Simulation summary

SOGGA run on Zr₃GaN₂ (P6₃/mmc), C_N defect, site fraction 1/12 finished: DOS within ~0.4 eV of E_F = 0.442 states/eV per atom
AM05 run on Y₂Pd₅PtSi (Cm) finished: DOS within ~0.4 eV of E_F = 0.343 states/eV per atom
mTASK run on Mg₂Zn₃Al (R3̄m), V_Mg⁰ defect, simulation box of 24 atoms finished: DOS within ~0.4 eV of E_F = 0.264 states/eV per atom
PBEsol run on MnFe₃Co₄Ni₈ (Pmm2), Al_Ni defect (site 6 of 8), 6.25% Al doping finished: DOS within ~0.4 eV of E_F = 0.955 states/eV per atom, spin polarisation in the vicinity of the Fermi level = -24.15 %, total spin magnetic moment of the cell = 42.51 μ_B, maximum local spin moment = 3.060 μ_B
HSE06 run on V₄SiSb₂ (I4/mcm) finished: DOS within ~0.4 eV of E_F = 0.572 states/eV per atom
optPBE-vdW run on Fe₃PtPd₂ (Cmmm), V_Pt⁰ defect, simulation box of 36 atoms finished: DOS within ~0.4 eV of E_F = 0.810 states/eV per atom, spin polarisation in the vicinity of the Fermi level = -53.02 %, total spin magnetic moment of the cell = 57.71 μ_B, maximum local spin moment = 2.911 μ_B
SCAN run on Pd3TlH (Pm-3m), neutral H vacancy, 40-atom cell finished: DOS within ~0.4 eV of E_F = 0.292 states/eV per atom
r²SCAN+SOC run on SrPtIn (P31m) finished: DOS within ~0.4 eV of E_F = 0.482 states/eV per atom